First-principles data

Q: What does PBEsol give for B6AsP3Sb2 [P1]?
A: The Vickers hardness (empirical estimate) is 18.81 GPa, the longitudinal speed of sound in a polycrystal is 7.980 km/s, the transverse speed of sound in a polycrystal is 5.092 km/s and the elastic Debye temperature is 696.0 K.

Q: What does r²SCAN give for GaB3N4 [P-43m]?
A: The Vickers hardness (empirical estimate) is 37.17 GPa, the longitudinal speed of sound in a polycrystal is 11.90 km/s, the transverse speed of sound in a polycrystal is 7.337 km/s and the elastic Debye temperature is 1249 K.

Task: estimate the PBEsol result for triclinic InGa2NPAs [P1, No. 1].
Answer: Vickers hardness (empirical estimate) 6.841 GPa, longitudinal speed of sound in a polycrystal 5.211 km/s, transverse speed of sound in a polycrystal 2.881 km/s and elastic Debye temperature 358.3 K

Task: estimate the PBEsol result for Al3GaAsSb3 [Pmm2].
Answer: Vickers hardness (empirical estimate) 4.732 GPa, longitudinal speed of sound in a polycrystal 4.686 km/s, transverse speed of sound in a polycrystal 2.646 km/s and elastic Debye temperature 290.6 K

Task: estimate the HSE12 result for Ga4AsPSb2 [I-4].
Answer: Vickers hardness (empirical estimate) 6.660 GPa, longitudinal speed of sound in a polycrystal 4.905 km/s, transverse speed of sound in a polycrystal 2.898 km/s and elastic Debye temperature 327.6 K

Q: What does PBEsol give for Al7P4SbAs2 [P1]?
A: The Vickers hardness (empirical estimate) is 6.180 GPa, the longitudinal speed of sound in a polycrystal is 6.481 km/s, the transverse speed of sound in a polycrystal is 3.619 km/s and the elastic Debye temperature is 426.9 K.

Q: What does PBEsol give for triclinic In3Ga2AlP2As4 [P1, No. 1]?
A: The Vickers hardness (empirical estimate) is 5.215 GPa, the longitudinal speed of sound in a polycrystal is 4.750 km/s, the transverse speed of sound in a polycrystal is 2.638 km/s and the elastic Debye temperature is 301.9 K.

Task: estimate the PBEsol result for monoclinic ordered BSi0.5Ge1.5P [C2, No. 5].
Answer: Vickers hardness (empirical estimate) 12.89 GPa, longitudinal speed of sound in a polycrystal 7.306 km/s, transverse speed of sound in a polycrystal 4.503 km/s and elastic Debye temperature 583.9 K

Q: What does PBEsol give for B2Si3GeP2 [C2]?
A: The Vickers hardness (empirical estimate) is 13.91 GPa, the longitudinal speed of sound in a polycrystal is 8.664 km/s, the transverse speed of sound in a polycrystal is 5.344 km/s and the elastic Debye temperature is 704.4 K.

Task: estimate the r²SCAN result for cubic B4As3P [P-43m, No. 215].
Answer: Vickers hardness (empirical estimate) 21.93 GPa, longitudinal speed of sound in a polycrystal 8.526 km/s, transverse speed of sound in a polycrystal 5.549 km/s and elastic Debye temperature 767.3 K

Task: estimate the LDA result for cubic B4AsP3 [P-43m, No. 215].
Answer: Vickers hardness (empirical estimate) 23.99 GPa, longitudinal speed of sound in a polycrystal 10.13 km/s, transverse speed of sound in a polycrystal 6.537 km/s and elastic Debye temperature 938.8 K

Q: What does LDA give for Ga3BP4 [Cm]?
A: The Vickers hardness (empirical estimate) is 9.463 GPa, the longitudinal speed of sound in a polycrystal is 6.800 km/s, the transverse speed of sound in a polycrystal is 3.940 km/s and the elastic Debye temperature is 499.7 K.

Q: What does PBEsol give for monoclinic ordered In0.25Ga0.5Al0.25Sb0.25P0.75 [Pm, No. 6]?
A: The Vickers hardness (empirical estimate) is 5.674 GPa, the longitudinal speed of sound in a polycrystal is 5.226 km/s, the transverse speed of sound in a polycrystal is 2.919 km/s and the elastic Debye temperature is 338.5 K.

Q: What does PBEsol give for monoclinic AlIn3Ga2As2P4 [C2, No. 5]?
A: The Vickers hardness (empirical estimate) is 5.545 GPa, the longitudinal speed of sound in a polycrystal is 5.090 km/s, the transverse speed of sound in a polycrystal is 2.819 km/s and the elastic Debye temperature is 326.5 K.

Q: What does HSEsol give for orthorhombic AlInGa4P2As4 [C222, No. 21]?
A: The Vickers hardness (empirical estimate) is 7.021 GPa, the longitudinal speed of sound in a polycrystal is 5.401 km/s, the transverse speed of sound in a polycrystal is 3.095 km/s and the elastic Debye temperature is 363.7 K.

Task: estimate the PBEsol result for cubic Sn7C [P-43m, No. 215].
Answer: Vickers hardness (empirical estimate) 2.496 GPa, longitudinal speed of sound in a polycrystal 3.509 km/s, transverse speed of sound in a polycrystal 1.663 km/s and elastic Debye temperature 180.8 K